a-InGaZnO (In:Ga:Zn = 5:1:3), O atom (bonded to 3 In and 1 Zn; 3.00 Å from the defect) at an O vacancy holding one H (charge -1; as H on metal; the missing O was bonded to 2 In and 2 Zn; nearest metals Zn at 1.7 Å, Zn at 2.0 Å, In at 2.3 Å, In at 2.4 Å and Ga at 3.5 Å) / DFT-r2SCAN (remark: not checked against measurements; a learned potential made the glass; it may ionize in a larger cell; metals trap two of the electrons, and in HSE06 such forms are almost never as stable as charge +1; without the cell's charged background, about 0.2 eV higher per unit of positive charge; with the core hole its sign may differ) / initial-state O 1s binding energy relative to the average for oxygen in the defect-free film: -0.03 eV / initial-state oxygen 1s core-electron binding energy minus that of the same atom without the defect: 0.05 eV
a-GaZnO (Ga:Zn = 5:1), O atom (bonded to 3 Ga; 3.00 Å from the defect) at an O vacancy with one H 3.9 Å away (charge +1; as H on metal; the missing O was bonded to 3 Ga; the metals nearest to the vacant site are Ga at 1.8 Å, Ga at 2.1 Å, Ga at 2.4 Å, Ga at 2.9 Å and Ga at 3.2 Å) / DFT-r2SCAN (remark: not checked against measurements; a learned potential made the glass; without the cell's charged background, about 0.2 eV higher per unit of positive charge; with the core hole its sign may differ) / initial-state O 1s binding energy relative to the average for oxygen in the defect-free film: 0.33 eV / initial-state oxygen 1s core-electron binding energy minus that of the same atom without the defect: 0.18 eV
a-InGaZnO (In:Ga:Zn = 2:1:2), interstitial H (charge +1) / DFT-r2SCAN (remark: not checked against measurements; a learned potential made the glass; without the cell's charged background, about 0.2 eV higher per unit of positive charge; with the core hole its sign may differ; some sites aren't minima in HSE06; some sites include a lasting rearrangement of the glass) / initial-state O 1s binding energy shift (averaged over non-hydroxyl O within 4 Å of the defect, relative to the same atoms in the defect-free structure, mean of 28 sites): 0.08 eV / initial-state O 1s core-electron binding energy shift (ΔCEBE) from the same atoms in the defect-free host, averaged over non-hydroxyl O within 4 Å of the defect, minimum of 28 sites sampled: -0.14 eV / initial-state O 1s binding energy shift (averaged over non-hydroxyl O within 4 Å of the defect, relative to the same atoms in the defect-free structure, maximum of 28 sites): 0.22 eV
a-InZnO (In:Zn = 1:3), O atom (bonded to 4 Zn; 2.91 Å from the defect) at an O vacancy holding one H (charge -1; as H on metal; the missing O was bonded to 2 In and 1 Zn; nearest metals Zn at 1.9 Å, In at 2.1 Å, In at 2.2 Å, Zn at 2.6 Å and Zn at 2.9 Å) / DFT-r2SCAN (remark: not checked against measurements; a learned potential made the glass; it may ionize in a larger cell; metals trap two of the electrons, and in HSE06 such forms are almost never as stable as charge +1; without the cell's charged background, about 0.2 eV higher per unit of positive charge; with the core hole its sign may differ) / initial-state O 1s binding energy relative to the average for oxygen in the defect-free film: 0.43 eV / initial-state oxygen 1s core-electron binding energy minus that of the same atom without the defect: 0.01 eV
a-InGaZnO (In:Ga:Zn = 2:3:1), O atom (bonded to 1 In and 2 Ga; to 2 In and 1 Ga without the defect; 2.82 Å from the defect) at interstitial H (charge -1; as a hydroxyl; nearest metals Ga at 2.3 Å, Ga at 2.4 Å, In at 2.7 Å, In at 2.8 Å and In at 3.0 Å) / DFT-r2SCAN (remark: not checked against measurements; a learned potential made the glass; metals trap two of the electrons, and in HSE06 such forms are almost never as stable as charge +1; includes a lasting rearrangement of the glass; without the cell's charged background, about 0.2 eV higher per unit of positive charge; with the core hole its sign may differ) / initial-state O 1s binding energy relative to the average for oxygen in the defect-free film: -0.02 eV / initial-state oxygen 1s core-electron binding energy minus that of the same atom without the defect: 0.42 eV
amorphous In-Ga oxide (In:Ga = 1:5), O atom (bonded to 3 Ga; 2.78 Å from the defect) at an O vacancy holding one H (charge -1; as H on metal; the missing O was bonded to 1 In and 2 Ga; nearest metals Ga at 1.7 Å, In at 1.8 Å, Ga at 2.2 Å, Ga at 3.2 Å and Ga at 3.3 Å) / DFT-r2SCAN (remark: not checked against measurements; a learned potential made the glass; metals trap two of the electrons, and in HSE06 such forms are almost never as stable as charge +1; without the cell's charged background, about 0.2 eV higher per unit of positive charge; with the core hole its sign may differ) / initial-state O 1s binding energy relative to the average for oxygen in the defect-free film: -0.05 eV / initial-state oxygen 1s core-electron binding energy minus that of the same atom without the defect: 0.09 eV
a-InGaZnO (In:Ga:Zn = 2:1:3), O atom (bonded to 2 Ga and 1 Zn; 3.23 Å from the defect) at an O vacancy (charge +2; the missing O was bonded to 2 In and 2 Zn; nearest metals Zn at 2.1 Å, In at 2.3 Å, In at 2.3 Å, Zn at 2.4 Å and Zn at 3.5 Å) / DFT-r2SCAN (remark: not checked against measurements; a learned potential made the glass; without the cell's charged background, about 0.2 eV higher per unit of positive charge; with the core hole its sign may differ) / initial-state O 1s binding energy relative to the average for oxygen in the defect-free film: -0.08 eV / initial-state oxygen 1s core-electron binding energy minus that of the same atom without the defect: 0.18 eV
a-InGaZnO (In:Ga:Zn = 10:1:1), O atom (bonded to 3 In and 1 Ga; 3.02 Å from the defect) at interstitial H (charge +1; as a hydroxyl; nearest metals In at 2.6 Å, Ga at 2.7 Å, In at 2.7 Å, In at 3.3 Å and In at 3.4 Å) / DFT-r2SCAN (remark: not checked against measurements; a learned potential made the glass; includes a lasting rearrangement of the glass; without the cell's charged background, about 0.2 eV higher per unit of positive charge; with the core hole its sign may differ) / initial-state O 1s binding energy relative to the average for oxygen in the defect-free film: 0.56 eV / initial-state oxygen 1s core-electron binding energy minus that of the same atom without the defect: 0.42 eV
a-GaZnO (Ga:Zn = 2:1), O atom (bonded to 3 Ga; 2.63 Å from the defect) at an O vacancy holding one H (charge -1; as H on metal; the missing O was bonded to 2 Ga and 2 Zn; nearest metals Ga at 1.8 Å, Zn at 2.1 Å, Zn at 2.1 Å, Ga at 2.4 Å and Ga at 3.3 Å) / DFT-r2SCAN (remark: not checked against measurements; a learned potential made the glass; metals trap two of the electrons; includes a lasting rearrangement of the glass; without the cell's charged background, about 0.2 eV higher per unit of positive charge; with the core hole its sign may differ) / initial-state O 1s binding energy relative to the average for oxygen in the defect-free film: 0.28 eV / initial-state oxygen 1s core-electron binding energy minus that of the same atom without the defect: -0.16 eV
a-InGaZnO (In:Ga:Zn = 1:4:1), O atom (bonded to 1 In and 2 Ga; 2.76 Å from the defect) at an O vacancy (charge +2; the missing O was bonded to 1 In, 1 Ga and 1 Zn; nearest metals Ga at 2.4 Å, Zn at 2.6 Å, In at 2.6 Å, Ga at 2.8 Å and Ga at 2.9 Å) / DFT-r2SCAN (remark: not checked against measurements; a learned potential made the glass; without the cell's charged background, about 0.2 eV higher per unit of positive charge; with the core hole its sign may differ) / initial-state O 1s binding energy relative to the average for oxygen in the defect-free film: 0.06 eV / initial-state oxygen 1s core-electron binding energy minus that of the same atom without the defect: 0.25 eV
a-GaZnO (Ga:Zn = 1:5), O atom (bonded to 1 Ga and 3 Zn; 3.56 Å from the defect) at interstitial H (charge -1; as a hydroxyl; nearest metals Zn at 2.4 Å, Ga at 2.4 Å, Zn at 2.5 Å, Zn at 2.7 Å and Zn at 2.7 Å) / DFT-r2SCAN (remark: not checked against measurements; a learned potential made the glass; metals trap two of the electrons, and in HSE06 such forms are almost never as stable as charge +1; includes a lasting rearrangement of the glass; without the cell's charged background, about 0.2 eV higher per unit of positive charge; with the core hole its sign may differ) / initial-state O 1s binding energy relative to the average for oxygen in the defect-free film: 0.55 eV / initial-state oxygen 1s core-electron binding energy minus that of the same atom without the defect: 0.35 eV
a-InGaZnO (In:Ga:Zn = 5:1:6), O atom (bonded to 1 In and 3 Zn; 2.59 Å from the defect) at an O vacancy with one H 3.3 Å away (charge -1; as H on metal; the missing O was bonded to 2 In and 2 Zn; the metals nearest to the vacant site are In at 1.6 Å, Zn at 1.8 Å, Zn at 2.0 Å, Zn at 2.3 Å and Zn at 3.6 Å) / DFT-r2SCAN (remark: not checked against measurements; a learned potential made the glass; it may ionize in a larger cell; metals trap two of the electrons, and in HSE06 such forms are almost never as stable as charge +1; without the cell's charged background, about 0.2 eV higher per unit of positive charge; with the core hole its sign may differ) / initial-state O 1s binding energy relative to the average for oxygen in the defect-free film: -0.33 eV / initial-state oxygen 1s core-electron binding energy minus that of the same atom without the defect: -0.07 eV
a-GaZnO (Ga:Zn = 1:1), O atom (bonded to 3 Ga; 3.91 Å from the defect) at an O vacancy (charge +2; the missing O was bonded to 1 Ga and 3 Zn; nearest metals Ga at 2.2 Å, Zn at 2.7 Å, Zn at 2.8 Å, Zn at 2.8 Å and Zn at 3.1 Å) / DFT-r2SCAN (remark: not checked against measurements; a learned potential made the glass; includes a lasting rearrangement of the glass; without the cell's charged background, about 0.2 eV higher per unit of positive charge; with the core hole its sign may differ) / initial-state O 1s binding energy relative to the average for oxygen in the defect-free film: 0.58 eV / initial-state oxygen 1s core-electron binding energy minus that of the same atom without the defect: 0.31 eV
amorphous In-Zn oxide (In:Zn = 5:1), O atom (neighbours Zn at 2.03 Å (which has 4 O), In at 2.15 Å (6 O), In at 2.15 Å (6 O), In at 2.39 Å (6 O)), defect-free, quenched sample 4 / DFT-r2SCAN (remark: not checked against measurements; a learned potential made the glass) / initial-state O 1s binding energy relative to the average for oxygen in the defect-free film: -0.15 eV
a-InGaO (In:Ga = 1:1), O atom (bonded to 1 In and 2 Ga; 3.98 Å from the defect) at interstitial H (charge +1; as a hydroxyl; nearest metals In at 2.5 Å, Ga at 2.5 Å, Ga at 2.7 Å, Ga at 3.1 Å and Ga at 3.1 Å) / DFT-r2SCAN (remark: not checked against measurements; a learned potential made the glass; includes a lasting rearrangement of the glass; without the cell's charged background, about 0.2 eV higher per unit of positive charge; with the core hole its sign may differ) / initial-state O 1s binding energy relative to the average for oxygen in the defect-free film: -0.48 eV / initial-state oxygen 1s core-electron binding energy minus that of the same atom without the defect: -0.05 eV
a-GaZnO (Ga:Zn = 1:2), O atom (bonded to 2 Ga and 1 Zn; 3.08 Å from the defect) at an O vacancy (charge 0; the missing O was bonded to 1 Ga and 2 Zn; nearest metals Ga at 1.5 Å, Zn at 1.5 Å, Zn at 2.1 Å, Ga at 3.2 Å and Zn at 3.4 Å) / DFT-r2SCAN (remark: not checked against measurements; a learned potential made the glass; with the core hole its sign may differ) / initial-state O 1s binding energy relative to the average for oxygen in the defect-free film: 0.38 eV / initial-state oxygen 1s core-electron binding energy minus that of the same atom without the defect: 0.09 eV
a-InZnO (In:Zn = 2:1), O atom (neighbours Zn at 1.94 Å (which has 4 O), In at 2.09 Å (6 O), In at 2.27 Å (6 O), In at 2.30 Å (6 O)), defect-free, quenched sample 3 / DFT-r2SCAN (remark: not checked against measurements; a learned potential made the glass) / initial-state O 1s binding energy relative to the average for oxygen in the defect-free film: -0.08 eV
a-InGaZnO (In:Ga:Zn = 3:2:1), O atom (bonded to 3 In; 3.49 Å from the defect) at interstitial H (charge -1; as a hydroxyl; nearest metals Ga at 2.4 Å, Ga at 2.5 Å, In at 2.6 Å, In at 2.9 Å and Ga at 3.3 Å) / DFT-r2SCAN (remark: not checked against measurements; a learned potential made the glass; metals trap two of the electrons, and in HSE06 such forms are almost never as stable as charge +1; without the cell's charged background, about 0.2 eV higher per unit of positive charge; with the core hole its sign may differ) / initial-state O 1s binding energy relative to the average for oxygen in the defect-free film: -0.19 eV / initial-state oxygen 1s core-electron binding energy minus that of the same atom without the defect: 0.03 eV
a-InGaZnO (In:Ga:Zn = 1:1:2), O atom (bonded to 4 Zn; 3.65 Å from the defect) at an O vacancy (charge +2; the missing O was bonded to 4 Zn; nearest metals Zn at 1.9 Å, Zn at 2.2 Å, Zn at 2.4 Å, Zn at 2.7 Å and Zn at 2.9 Å) / DFT-r2SCAN (remark: not checked against measurements; a learned potential made the glass; without the cell's charged background, about 0.2 eV higher per unit of positive charge; with the core hole its sign may differ) / initial-state O 1s binding energy relative to the average for oxygen in the defect-free film: 0.32 eV / initial-state oxygen 1s core-electron binding energy minus that of the same atom without the defect: 0.56 eV
amorphous In-Ga-Zn oxide (In:Ga:Zn = 3:1:1), O atom (bonded to 4 In; 3.44 Å from the defect) at interstitial H (charge +1; as a hydroxyl; nearest metals In at 2.3 Å, In at 2.6 Å, In at 2.7 Å, In at 2.9 Å and In at 3.3 Å) / DFT-r2SCAN (remark: not checked against measurements; a learned potential made the glass; includes a lasting rearrangement of the glass; without the cell's charged background, about 0.2 eV higher per unit of positive charge; with the core hole its sign may differ) / initial-state O 1s binding energy relative to the average for oxygen in the defect-free film: -0.17 eV / initial-state oxygen 1s core-electron binding energy minus that of the same atom without the defect: -0.20 eV
amorphous In-Ga-Zn oxide (In:Ga:Zn = 1:3:6), O atom (bonded to 2 Ga and 1 Zn; 2.94 Å from the defect) at an O vacancy with one H 2.3 Å away (charge -1; as H on metal; the missing O was bonded to 1 Ga and 3 Zn; the metals nearest to the vacant site are Ga at 1.5 Å, Zn at 1.7 Å, Zn at 1.7 Å, Zn at 2.6 Å and In at 3.4 Å) / DFT-r2SCAN (remark: not checked against measurements; a learned potential made the glass; metals trap two of the electrons, and in HSE06 such forms are almost never as stable as charge +1; without the cell's charged background, about 0.2 eV higher per unit of positive charge; with the core hole its sign may differ) / initial-state O 1s binding energy relative to the average for oxygen in the defect-free film: -0.34 eV / initial-state oxygen 1s core-electron binding energy minus that of the same atom without the defect: -0.15 eV
a-InGaO (In:Ga = 3:1), O atom (bonded to 4 In; 3.48 Å from the defect) at interstitial H (charge +1; as a hydroxyl; nearest metals Ga at 2.2 Å, In at 2.6 Å, In at 3.0 Å, Ga at 3.1 Å and In at 3.2 Å) / DFT-r2SCAN (remark: not checked against measurements; a learned potential made the glass; without the cell's charged background, about 0.2 eV higher per unit of positive charge; with the core hole its sign may differ) / initial-state O 1s binding energy relative to the average for oxygen in the defect-free film: 0.63 eV / initial-state oxygen 1s core-electron binding energy minus that of the same atom without the defect: 0.19 eV
a-InGaZnO (In:Ga:Zn = 1:3:2), O atom (neighbours Ga at 1.93 Å (which has 3 O), Ga at 1.97 Å (4 O), Zn at 2.10 Å (5 O), In at 2.27 Å (5 O); 2.87 Å from the defect) at an O vacancy (charge 0; the missing O was bonded to 2 Ga and 1 Zn; nearest metals Ga at 1.5 Å, Ga at 1.5 Å, Zn at 2.0 Å, Ga at 2.9 Å and Zn at 3.5 Å) / DFT-r2SCAN (remark: not checked against measurements; a learned potential made the glass; with the core hole its sign may differ) / initial-state O 1s binding energy relative to the average for oxygen in the defect-free film: 0.56 eV / initial-state oxygen 1s core-electron binding energy minus that of the same atom without the defect: -0.17 eV
Ga$_{2}$O$_{3}$ in the amorphous phase, O atom (bonded to 3 Ga; 2.98 Å from the defect) at an O vacancy (charge +2; the missing O was bonded to 3 Ga; nearest metals Ga at 1.6 Å, Ga at 2.5 Å, Ga at 2.7 Å, Ga at 3.2 Å and Ga at 3.3 Å) / DFT-r2SCAN (remark: not checked against measurements; a learned potential made the glass; without the cell's charged background, about 0.2 eV higher per unit of positive charge; with the core hole its sign may differ) / initial-state O 1s binding energy relative to the average for oxygen in the defect-free film: 1.03 eV / initial-state oxygen 1s core-electron binding energy minus that of the same atom without the defect: 0.64 eV